Calculated properties

Task: estimate the RPBE result for S interstitial at the asymmetric Σ75 (3 4̄ 0)/(2 1̄1 10) grain boundary in bcc Mo (52.2°) (site ranked 85 of 93 by stability with a machine-learned interatomic potential (1 = most stable), 0.67 solute atoms/nm²) (remark: not checked against measurements; the solute changed the boundary's structure).
Answer: segregation energy, E_seg = E(segregated) − E(most stable site in bulk Mo) 0.46 eV